| Formula | System | Functional | Remark | O 1s core-level binding energy shift relative to the O average in the defect-free film [eV] |
|---|---|---|---|---|
| amorphous InGaZnO4 | O atom (neighbours Ga at 1.85 Å (which has 4 O), Ga at 1.96 Å (5 O), In at 2.16 Å (5 O)), defect-free, quenched sample 1 | LAK ΔSCF on r2SCAN geometries | not checked against measurements; a learned potential made the glass | 0.55 |